## Ru2PAs (Pmc21), (010) surface, 6.5 Å film
vdW-DF-cx results
DOS within ~0.2 eV of E_F: 0.601 states/eV per atom

## Ba₂N (R3̄m), (112̄0) surface plane, 5.9-Å-thick slab
r2SCAN meta-GGA results
DOS within ~0.2 eV of E_F: 0.527 states/eV per atom

## hcp Ag (P6₃/mmc)
SCC-DFTB (tight binding) results
DOS within ~0.2 eV of E_F: 0.354 states/eV per atom
Fermi-surface average of v_F: 10.75 10⁵ m/s

## TiIrSi₂, (010) surface slab, thickness t ≈ 9 Å (ordered-cell indices), Ge substitution at the outermost Si sites
r2SCAN meta-GGA results
DOS within ~0.2 eV of E_F: 0.579 states/eV per atom

## CuIn₄ (Ccce)
r2SCAN+rVV10 results
remark: doubtful
DOS within ~0.2 eV of E_F: 0.342 states/eV per atom

## FeSe (P4/nmm)
rev-vdW-DF2 results
remark: doubtful
DOS within ~0.2 eV of E_F: 0.752 states/eV per atom
Fermi-surface average of v_F: 2.487 10⁵ m/s

## L21 MnNi₂Al, (110) surface plane, 6.1-Å-thick slab
DFT (PBEsol) results
DOS within ~0.2 eV of E_F: 0.620 states/eV per atom
spin polarization P close to the Fermi level: -22.56 %
largest local spin magnetic moment μ_spin: 3.438 Bohr magnetons

## BaSrGa₃Al (P3m1)
DFT (PBEsol) results
DOS within ~0.2 eV of E_F: 0.559 states/eV per atom

## beta-Sn (I4₁/amd), (100) surface plane, 8.9-Å-thick slab
DFT (PBE) results
DOS within ~0.2 eV of E_F: 0.591 states/eV per atom

## TaNbN₂ (Imm2), (100) surface plane, 5.9-Å-thick slab
rev-vdW-DF2 results
DOS within ~0.2 eV of E_F: 0.625 states/eV per atom

## NbWS₄ (Pm)
DFT (PBEsol) results
DOS within ~0.2 eV of E_F: 0.437 states/eV per atom

## TiMoN₂ (P3̄m1), (101̄0) surface plane, 12.2-Å-thick slab
DFT-LDA results
DOS within ~0.2 eV of E_F: 0.430 states/eV per atom

## PtSeTe (P3m1), (112̄0) surface plane, 9.8-Å-thick slab
DFT (PBE) results
DOS within ~0.2 eV of E_F: 0.383 states/eV per atom

## NbWMo (Cmcm)
DFT (PBE) results
DOS within ~0.2 eV of E_F: 0.467 states/eV per atom

## EuCo₂As₂ (I4/mmm), (101) surface plane, 11.1-Å-thick slab
DFT (PBEsol) results
remark: doubtful
DOS within ~0.2 eV of E_F: 1.166 states/eV per atom
spin polarization P close to the Fermi level: 54.66 %

## TiTa₃C₃ (R3m)
r2SCAN+SOC results
DOS within ~0.2 eV of E_F: 0.419 states/eV per atom